Computed values

Calculations on CuGe₃Te₄ [Cmmm] with MACE-MPA-0 (machine-learned potential) yield a VRH shear modulus G of 22.08 GPa and a Hill-averaged Young's modulus of 57.70 GPa.
Calculations on rosiaite-type NiSb₂O₆ [P-31m] with SevenNet-0 (machine-learned potential) yield a VRH shear modulus G of 56.98 GPa, a Hill-averaged Young's modulus of 148.2 GPa, a C11 of 267.8 GPa, a C12 of 134.2 GPa, a C13 of 67.79 GPa and a C33 of 136.0 GPa.
Calculations on rock-salt GeSe [Fm-3m] with GGA-PBE yield a VRH shear modulus G of 43.58 GPa, a Hill-averaged Young's modulus of 104.3 GPa, a C11 of 157.6 GPa, a C12 of 7.25 GPa, a C44 of 29.74 GPa and a ν_VRH of 0.197.
Calculations on InGaSe₂ [R3m] with SevenNet-l3i5+D3(BJ) (machine-learned potential) yield a VRH shear modulus G of 12.36 GPa, a Hill-averaged Young's modulus of 32.44 GPa, a C11 of 67.82 GPa, a C12 of 33.74 GPa, a C13 of 10.30 GPa and a C33 of 37.01 GPa.
Calculations on Ba2BiTaO6 [C2/m] with MACE-MPA-0 (machine-learned potential) yield a VRH shear modulus G of 40.35 GPa, a Hill-averaged Young's modulus of 109.6 GPa, a ν_VRH of 0.359, a longitudinal wave velocity of the polycrystalline aggregate of 4.863 km/s, a polycrystalline transverse sound velocity of 2.283 km/s and a Θ_D (elastic) of 301.7 K.
Calculations on ScSbSTe2 [Pm] with MACE-MPA-0 (machine-learned potential) yield a VRH shear modulus G of 12.51 GPa, a Hill-averaged Young's modulus of 31.68 GPa, a ν_VRH of 0.266, a longitudinal wave velocity of the polycrystalline aggregate of 2.822 km/s, a polycrystalline transverse sound velocity of 1.593 km/s and a Θ_D (elastic) of 168.7 K.
With PET-OMat-S (machine-learned potential), we obtain for TaWMoP₃ [Amm2] a VRH shear modulus G of 130.6 GPa, a Hill-averaged Young's modulus of 324.4 GPa, a ν_VRH of 0.242, a longitudinal wave velocity of the polycrystalline aggregate of 6.130 km/s, a polycrystalline transverse sound velocity of 3.578 km/s and a Θ_D (elastic) of 478.9 K.
Calculations on beta-ZrSi [Cmcm] with SevenNet-l3i5 (machine-learned potential) yield a VRH shear modulus G of 62.31 GPa, a Hill-averaged Young's modulus of 158.8 GPa, a relative energy E_rel (reference: Pnma structure) of -2.23 meV/atom, a ν_VRH of 0.274, a longitudinal wave velocity of the polycrystalline aggregate of 6.007 km/s and a polycrystalline transverse sound velocity of 3.350 km/s.
With SevenNet-l3i5 (machine-learned potential), we obtain for Ag₂Sb₈O₂₁ [C2/m] a VRH shear modulus G of 51.17 GPa, a Hill-averaged Young's modulus of 139.3 GPa, a ν_VRH of 0.362, a longitudinal wave velocity of the polycrystalline aggregate of 5.896 km/s, a polycrystalline transverse sound velocity of 2.745 km/s and a Θ_D (elastic) of 401.6 K.
With PET-OMat-S (machine-learned potential), we obtain for TiAgCu₂ [Fm-3m] a VRH shear modulus G of 38.91 GPa, a Hill-averaged Young's modulus of 106.1 GPa, a C11 of 144.9 GPa, a C12 of 120.9 GPa, a C44 of 80.66 GPa and a ν_VRH of 0.363.
Calculations on BiInGa₂O₆ [P-3m1] with SevenNet-l3i5 (machine-learned potential) yield a VRH shear modulus G of 56.01 GPa, a Hill-averaged Young's modulus of 150.1 GPa, a C11 of 207.4 GPa, a C12 of 120.4 GPa, a C13 of 130.5 GPa and a C33 of 228.2 GPa.
Calculations on MgCdTe₂ [I-42d] with DFT-LDA yield a VRH shear modulus G of 12.00 GPa, a Hill-averaged Young's modulus of 33.05 GPa, a C11 of 53.16 GPa, a C12 of 40.37 GPa and a C13 of 40.72 GPa.
With MACE-MPA-0 (machine-learned potential), we obtain for CeRhAg₂In₃ [P-4m2] a VRH shear modulus G of 22.08 GPa, a Hill-averaged Young's modulus of 58.98 GPa, a C11 of 92.89 GPa, a C12 of 30.24 GPa, a C13 of 54.22 GPa and a C33 of 75.37 GPa.
With MACE-MPA-0 (machine-learned potential), we obtain for WNbCSi [R3m] a VRH shear modulus G of 59.38 GPa, a Hill-averaged Young's modulus of 159.5 GPa, a C11 of 260.7 GPa, a C12 of 120.8 GPa, a C13 of 133.6 GPa and a C33 of 229.4 GPa.
Calculations on Sb₂TeSe [P3m1] with SevenNet-0+D3(BJ) (machine-learned potential) yield a VRH shear modulus G of 12.92 GPa, a Hill-averaged Young's modulus of 35.15 GPa, a C11 of 70.24 GPa, a C12 of 34.88 GPa, a C13 of 34.39 GPa and a C33 of 43.46 GPa.
Calculations on Sc₂AlN₃ [I4/mmm] with PET-OMat-S (machine-learned potential) yield a VRH shear modulus G of 153.2 GPa, a Hill-averaged Young's modulus of 365.3 GPa, a C11 of 410.4 GPa, a C12 of 52.24 GPa, a C13 of 123.0 GPa and a C33 of 365.1 GPa.
With GGA-PBEsol, we obtain for Sc₂InBN₄ [P2/m] a VRH shear modulus G of 59.80 GPa, a Hill-averaged Young's modulus of 151.9 GPa, a ν_VRH of 0.270, a longitudinal wave velocity of the polycrystalline aggregate of 6.527 km/s and a polycrystalline transverse sound velocity of 3.664 km/s.
Calculations on beta-MgCl₂ [P-3m1] with PBE+D3(BJ) yield a VRH shear modulus G of 12.71 GPa, a Hill-averaged Young's modulus of 31.94 GPa, a C11 of 72.99 GPa, a C12 of 18.66 GPa and a C13 of 6.89 GPa.
Calculations on Ag₂InGaSe₄ [I-4] with r²SCAN yield a VRH shear modulus G of 15.31 GPa, a Hill-averaged Young's modulus of 41.97 GPa, a C11 of 68.69 GPa, a C12 of 47.67 GPa and a C13 of 47.76 GPa.
With PET-OMat-S (machine-learned potential), we obtain for Co₄GaGe₃ [Pmc2₁] a VRH shear modulus G of 69.38 GPa and a Hill-averaged Young's modulus of 179.0 GPa.
Calculations on MgZnSe₂ [P3m1] with PET-OMat-S (machine-learned potential) yield a VRH shear modulus G of 19.59 GPa, a Hill-averaged Young's modulus of 51.84 GPa and a relative energy E_rel (reference: R-3m structure) of -170.5 meV/atom.
With PET-OMat-S (machine-learned potential), we obtain for willemite-II Si₃N₄ [I-43d] a VRH shear modulus G of 162.3 GPa, a Hill-averaged Young's modulus of 400.5 GPa and a relative energy E_rel (reference: P63/m structure) of 95.34 meV/atom. Experiment gives Si3N4 (P63/m) a Young's modulus of 315 GPa (ceramic, 298 K, hot-pressed with MgO additive, 0.4% porosity, static modulus, static flexure). Experiment gives Si3N4 (β, P63/m) a shear modulus of 123 GPa.
With GGA-PBEsol, we obtain for ReO3-type WO₃ a VRH shear modulus G of 131.5 GPa, a Hill-averaged Young's modulus of 335.5 GPa, a C11 of 656.8 GPa, a C12 of 45.97 GPa and a C44 of 68.68 GPa.
With PET-OMAD-S (machine-learned potential), we obtain for InB₇P₅As₃ [Cm] a VRH shear modulus G of 91.80 GPa, a Hill-averaged Young's modulus of 222.6 GPa, a ν_VRH of 0.212, a theoretical Vickers hardness (H_v, empirical model) of 13.86 GPa, a longitudinal wave velocity of the polycrystalline aggregate of 7.642 km/s and a polycrystalline transverse sound velocity of 4.619 km/s.